Simulation summary

Formula, Symmetry, System, Theory, Remark, Result
"anatase TiO2:In,H (1 In replacing Ti, 1 interstitial H, 16-formula-unit cell)", -, "lowest arrangement found, stress-free", r2SCAN+rVV10, this method missed its lab check; the rutile cell can't hold a distortion that may lower it; these methods wrongly put other TiO2 phases below rutile, ΔE_tot w.r.t. the rutile-type phase 22.0 meV per formula unit
CoSi, P213, "interstitial S, under 1 bar of S2, if no compound forms", PBEsol on rescaled r2SCAN geometries, "not checked against measurements; the small cell strains the interstitial, raising its energy", log₁₀ solubility of S (S/host atomic ratio) at 100 °C -82.7; log₁₀ solubility of S (S/host atomic ratio) at 400 °C -48.1; log₁₀ solubility of S (S/host atomic ratio) at 800 °C -32.0
O at the Σ13 symmetric tilt grain boundary of bcc W with boundary plane (510) and tilt axis [001], -, one solute atom per 0.77 nm², r²SCAN, not checked against measurements; the fracture surfaces are metastable, "FS segregation energy with the solute in its most stable site on either fracture surface, interstitial site in bulk W as zero (negative = bound) -5.57 eV"
amorphous In-Ga-Zn-O (In:Ga:Zn = 1:3:2), -, "Ga atom (bonded to 4 O; 3.42 Å from the defect) at interstitial H (charge -1; as H on metal; nearest metals In at 1.9 Å, Ga at 1.9 Å, Zn at 2.0 Å, Ga at 3.1 Å and Ga at 3.3 Å)", r²SCAN, such values missed their lab check; a learned potential made the glass; usually not the lowest form at this charge, gallium-71 quadrupolar coupling C_Q -17.1 MHz; electric-field-gradient (EFG) asymmetry η 0.56
zircon-type hafnium(IV) silicate, -, "Pd_i defect, with the pure elements as reservoirs", HSE06, a lower state may be missing; a hybrid suits this metal reservoir poorly; not checked against measurements, "defect formation energy with EF halfway between the VBM and CBM 5.35 eV; favored charge state for the Fermi level at the gap center 0.00 e; formation energy (charge +4, Fermi level at VBM) -2.03 eV; formation energy (charge +3, Fermi level at VBM) -1.61 eV; formation energy (charge +2, Fermi level at VBM) -0.48 eV; formation energy (charge +1, Fermi level at VBM) 1.80 eV"
amorphous In-Ga-Zn oxide (In:Ga:Zn = 1:1:2), -, "O atom (bonded to 1 In, 1 Ga and 1 Zn at 1.82 to 2.06 Å), defect-free, quenched sample 7", LAK on r2SCAN geometries, such values missed their lab check; a learned potential made the glass, NQCC C_Q for ¹⁷O 4.57 MHz
bare Co(0001), -, "C atom (bonded to 3 H and C) of intact adsorbed BuOH, coverage 1.19 per nm²", PBEsol ΔSCF on r2SCAN+rVV10 geometries, not checked against measurements; the hole is probably overscreened in this small cell, "core-level C 1s binding-energy shift (relative to C bonded to 3 H and C in gaseous BuOH, after adding the adsorbate-free surface's work function) -0.69 eV"
freestanding (101)-oriented tetragonal Hf0.5Zr0.5O2 (P42/nmc) thin film with a thickness of 5 cation layers, -, "indexed on a 3.6 × 3.6 × 5.2 Å cell, Hf and Zr in alternate planes, with 3 HCl taken up on each face per 45 Å² cell", r2SCAN on r2SCAN+rVV10 geometries, not checked against measurements; the bare film is only metastable; it may have no barrier to the lower form; only metastable, "energy of adsorption on the initially bare film, per HCl (negative when energetically favoured) -1.334 eV"
tetragonal germanium(IV) oxide, -, "Al_Ge-Al_Ge pair, charge 0, spin 1, about Cs symmetry, nucleus: Al with 6 O at 1.82 to 1.98 Å, part of the defect, 1.98 Å from the atom with the most spin", PBEsol on HSE06 geometries, not a gapped ground state in this method; the isotropic part lacks core polarization, isotropic component of the aluminum-27 hyperfine interaction -10.2 MHz; b(²⁷Al) = (A∥ − A_iso)/2 -0.19 MHz
Ta5N6, P63/mcm, "F trapped at a vacancy of Ta, the lowest of the inequivalent Ta sites, F next to 2 Ta and 4 N", r2SCAN+rVV10 on rescaled r2SCAN geometries, "not checked against measurements; the real crystal is probably full of vacancies, unlike this ideal one; includes the vacancy's move to another kind of site; a site further from the vacancy may bind it more", "binding energy Eb between the vacancy and the F interstitial (zero-point vibrations omitted, positive if binding is favourable) 0.01 eV; trapping energy of interstitial fluorine at the vacancy (positive if trapping is favourable, including r2SCAN zero-point energy) 0.00 eV"
OH-terminated anatase TiO2(001) (4.7 terminal OH nm⁻²), -, "surface Ti atom (bonded to 5 O, and to N of the adsorbate; 1.5 Å below the adsorbate-free surface's top heavy atom) beside intact adsorbed imidazole, coverage 0.78 per nm²", r2SCAN ΔSCF on r2SCAN+rVV10 geometries, "the real surface's full reconstruction is left out; its calibration, in a metal, may not carry over; less sure for a transition metal in a compound", "EB(Ti 2p3/2) (adsorbate-free surface E_vac = 0, calibrated to one experimental line) 463.48 eV"
amorphous In-Ga-Zn-O (In:Ga:Zn = 3:2:1), -, "Ga atom (bonded to 5 O; 3.77 Å from the defect) at interstitial H (charge -1; as a hydroxyl; nearest metals In at 2.6 Å, Ga at 2.6 Å, In at 2.6 Å, In at 2.6 Å and Ga at 2.9 Å)", r²SCAN, "not checked against measurements; a learned potential made the glass; it may ionize in a larger cell; metals trap two of the electrons, and in HSE06 such forms are almost never as stable as charge +1; without the cell's charged background, about 0.2 eV higher per unit of positive charge; with the core hole its sign may differ", Ga 1s XPS binding energy shift (initial-state approximation) referenced to the mean of all Ga sites in the defect-free film 0.19 eV; initial-state chemical shift of the Ga 1s XPS binding energy from the same atom's defect-free value -0.28 eV
amorphous In-Zn oxide (In:Zn = 1:5), -, "Zn atom (bonded to 4 O; 3.70 Å from the defect) at an O vacancy (charge 0; the missing O was bonded to 2 In and 2 Zn; nearest metals In at 1.2 Å, Zn at 2.0 Å, In at 2.5 Å, Zn at 2.7 Å and Zn at 3.6 Å)", LAK on r2SCAN geometries, such values missed their lab check; a learned potential made the glass, zinc-67 quadrupolar coupling C_Q -23.1 MHz
amorphous In-Ga oxide (In:Ga = 3:1), -, "In atom (bonded to 5 O and 1 H; to 6 O without the defect; 2.36 Å from the defect) at an O vacancy with one H 3.6 Å away (charge -1; as H on metal; the missing O was bonded to 3 In and 1 Ga; the metals nearest to the vacant site are Ga at 1.3 Å, In at 1.7 Å, In at 2.6 Å, In at 2.6 Å and In at 3.7 Å)", LAK on r2SCAN geometries, "such values missed their lab check, which had only other elements; a learned potential made the glass; metals trap two of the electrons, and in HSE06 such forms are almost never as stable as charge +1", ¹¹⁵In NQCC (C_Q) 168 MHz
amorphous indium gallium oxide with an atomic In:Ga ratio of 2:1, -, "Ga atom (with a share of the trapped electrons; neighbours O at 1.96, 2.00, 2.02 and 2.02 Å; nearest metal In at 2.77 Å; 1.91 Å from the defect) at an O vacancy holding one H (charge -1; as H on metal; the missing O was bonded to 1 In and 2 Ga; nearest metals In at 1.7 Å, Ga at 1.9 Å, Ga at 2.4 Å, In at 3.2 Å and Ga at 3.4 Å)", r2SCAN ΔSCF, "not checked against measurements; a learned potential made the glass; it may ionize in a larger cell; metals trap two of the electrons, and in HSE06 such forms are almost never as stable as charge +1; without the cell's charged background, about 0.2 eV higher per unit of positive charge", "Ga 2p chemical shift in binding energy, referenced to the average of all Ga sites in the defect-free film -0.81 eV"
HCOOH adsorbed on a (211) iridium surface already carrying 1.6 ethylcyclopentadienyl ligands per square nanometer, -, 1.82 nm² cell, rev-vdW-DF2, this method missed its lab check on clean surfaces; the clean surface's cell may differ in width, change in adsorption energy relative to the clean surface (positive = weaker binding) 0.03 eV